{"compound": "rhombohedral yttrium orthoaluminate (YAlO3)", "space_group": "R32", "system": "v_Y (q = 0), 40-atom supercell, referenced to the pure elements", "method": "DFT-PBE", "ΔE_f [eV]": 10.48}
{"compound": "antifluorite Mg2Sn", "space_group": "Fm-3m", "system": "neutral Mg interstitial, 24-atom cell, Sn-rich", "method": "DFT-PBEsol", "remark": "doubtful", "ΔE_f [eV]": 0.90}
{"compound": "trigonal ordered Hf0.5Ti0.5Se2", "space_group": "P-3m1", "system": "v_Hf (q = 0), 24-atom supercell, referenced to the pure elements", "method": "PET-OMAD-S (machine-learned potential)", "remark": "doubtful: it includes the strain energy of another functional's geometry", "ΔE_f [eV]": 6.66}
{"compound": "orthorhombic ordered AlP0.25As0.75", "space_group": "Pmm2", "system": "v_P (q = 0), 32-atom supercell, referenced to the pure elements", "method": "DFT (r2SCAN)", "ΔE_f [eV]": 4.77}
{"compound": "orthorhombic HfSnO4", "space_group": "Cmmm", "system": "v_Hf (q = 0), 24-atom supercell, referenced to the pure elements", "method": "SevenNet-0 (machine-learned potential)", "ΔE_f [eV]": 16.70}
{"compound": "monoclinic KH2N", "space_group": "P2_1/m", "system": "v_H (q = 0), 32-atom supercell, referenced to the pure elements", "method": "DFT-PBE", "ΔE_f [eV]": 2.34}
{"compound": "tetragonal AlMg2N2I", "space_group": "I-4m2", "system": "v_I (q = 0), 30-atom supercell, referenced to the pure elements", "method": "DFT-PBEsol", "ΔE_f [eV]": 2.04}
{"compound": "monoclinic Al3PAsSb", "space_group": "Cm", "system": "Al_Sb (q = 0), 54-atom supercell, referenced to the pure elements", "method": "PBE+D3(BJ)", "remark": "doubtful: it includes the strain energy of another functional's geometry", "ΔE_f [eV]": 2.43}
{"compound": "hexagonal Ni4LaNaSi2", "space_group": "P-6m2", "system": "La_i (q = 0), 32-atom supercell, referenced to the pure elements", "method": "MACE-MPA-0 (machine-learned potential)", "ΔE_f [eV]": -2.23}
{"compound": "trigonal Al2Ga4N5P", "space_group": "P3m1", "system": "v_Al (q = 0) (next to 1 N), 36-atom supercell, referenced to the pure elements", "method": "PET-OMat-S (machine-learned potential)", "ΔE_f [eV]": 0.87}
{"compound": "WMoS2Te2", "space_group": "P3m1", "system": "neutral Mo vacancy (next to 6 S), 36-atom cell, from the pure elements", "method": "DFT-PBEsol", "remark": "doubtful: it includes the strain energy of another functional's geometry", "ΔE_f [eV]": 5.93}
{"compound": "trigonal PdNa2C2", "space_group": "P-3m1", "system": "Na_i (q = 0), 30-atom supercell, referenced to the pure elements", "method": "DFT-PBEsol", "remark": "doubtful", "ΔE_f [eV]": -0.13}